Calculated properties

[transition-state theory on ωB97M-V//r2SCAN+rVV10] amorphous Al2O3 with 7.2 OH/nm², reaction O-[C3H9Si]* + Mo(NtBu)2(NMe2)2 → O-Mo(NtBu)2(NMe2)* + [C3H9Si]NMe2 (Mo(NtBu)2(NMe2)2 = bis(tert-butylimido)bis(dimethylamido)molybdenum) at a full inhibitor layer of (dimethylamino)trimethylsilane (bound by SiMe3(NMe2) + H* → SiC3H9* + C2H7N; 2.7 per nm²), 1.11 nm² cell, gas at 10 Pa (remark: not checked against measurements; crowded by its periodic images; one patch of a glass that a learned potential made; the slab has a lower form; with estimated vibrations): log10 of the net rate per site in s⁻¹ at 150 °C, for this reaction in the absence of competing ones = -19.4, log10 of the net rate per site in s⁻¹ at 250 °C, for this reaction in the absence of competing ones = -16.8, log10 of the net rate per site in s⁻¹ at 350 °C, for this reaction in the absence of competing ones = -15.0
[detailed balance with unit sticking on RPBE//rev-vdW-DF2] Al(CH3CH(CH2)CH3)F2 adspecies on (110)-oriented, aluminum-terminated gamma TiAl (remark: the same calculation in rev-vdW-DF2 missed its lab check on binding energies): lg(k_des/s⁻¹) at T = 200 °C = 6.3, lg(k_des/s⁻¹) at T = 300 °C = 8.3, lg(k_des/s⁻¹) at T = 400 °C = 9.7
[transition-state theory on optB88-vdW//r2SCAN+rVV10] clean (110) surface of tungsten, reaction AlMe2(OiPr) → AlC4H10O* + CH3* (AlMe2(OiPr) = isopropoxodimethylaluminium) at a full inhibitor layer of (dimethylamino)trimethylsilane (bound by SiMe3(NMe2) → SiC5H14N* + ½ H2; 2.0 per nm²), less one molecule per cell,, 1.48 nm² cell, gas at 10 Pa (remark: not checked against measurements; from a constrained structure, not a true saddle; with estimated vibrations): activation energy of the reaction from the adsorbed state, from the local Arrhenius slope at 250 °C = 0.23 eV, log10 of the rate constant from the adsorbed state in s⁻¹ at 250 °C = 10.9, log10 of the reverse rate constant in s⁻¹ at 250 °C = 11.1, log10 of the forward turnover frequency in s⁻¹ at 250 °C, neglecting the reverse reaction = 4.3
[ωB97M-V//ωB97X-D3(BJ)] gas-phase dissociative ionization e⁻ + THF → C4H7O⁺ (SMILES [CH]1CCCO1) + H + 2 e⁻, parent molecule: tetrahydrofuran: thermodynamic energy threshold E_thr at 0 K = 10.04 eV
[B2GP-PLYP-D3(BJ)//ωB97X-D3(BJ)] CF2ClCFCl + F⁻ channel of DEA to gaseous CF2ClCF2Cl, parent molecule: 1,2-dichlorotetrafluoroethane (remark: not checked against measurements): thermodynamic energy threshold E_thr at 0 K = 1.45 eV
[HSE06 on r2SCAN geometries] amorphous indium zinc oxide with an atomic In:Zn ratio of 1:5, Zn atom (bonded to 4 O; to 5 O without the defect; 2.03 Å from the defect) at an O vacancy holding one H (charge +1; as H on metal; the missing O was bonded to 4 Zn; nearest metals Zn at 2.0 Å, Zn at 2.1 Å, Zn at 2.2 Å, Zn at 2.6 Å and Zn at 3.6 Å) (remark: such values missed their lab check; a learned potential made the glass; includes a lasting rearrangement of the glass): nuclear quadrupole coupling constant C_Q of ⁶⁷Zn = 15.0 MHz
[RPBE//rev-vdW-DF2] the reaction CCO* → C2* + O* on Mo(321) (remark: not checked against measurements): reaction energy at infinite separation of the adsorbed species = -1.56 eV
[scalar-relativistic r2SCAN] free pair of neutral bromine and osmium atoms, lowest electronic state found, relative to the separate atoms (remark: not checked against measurements): pair potential V(r) at r = 0.35 Å = 9071.4 eV, pair potential V(r) at r = 0.4 Å = 6218.6 eV, pair potential V(r) at r = 0.45 Å = 4388.7 eV, pair potential V(r) at r = 0.5 Å = 3134.5 eV, pair potential V(r) at r = 0.6 Å = 1639.4 eV, pair potential V(r) at r = 0.7 Å = 922.0 eV